First-principles data

triclinic Ag3(PO4)2 in P-1, #2; r2SCAN; modulus of rigidity 24.6 GPa; Young's modulus 65.4 GPa; Poisson ratio (ν) 0.33; volumetric mass density 5.00 g cm⁻³; hydrostatic bulk modulus 57.8 GPa; elastic anisotropy (universal index) 2.4
monoclinic TlCu3Se2 in C2/m, #12; r2SCAN; modulus of rigidity 16.3 GPa; Young's modulus 43.7 GPa; Poisson ratio (ν) 0.34; volumetric mass density 7.78 g cm⁻³; hydrostatic bulk modulus 44.9 GPa; elastic anisotropy (universal index) 1.1